First-principles data

crystal & method & remark & migration barrier of the Fe interstitial or interstitialcy (along [-111]) [eV] & migration barrier of the Fe interstitial or interstitialcy (along [1-45]) [eV] \\
\hline
Fe diffusion along the Σ7 (321)[-111] symmetric tilt grain boundary in fcc Al & DFT (PBEsol) & the same calculation in r2SCAN missed its lab check & 1.38 & 1.38 \\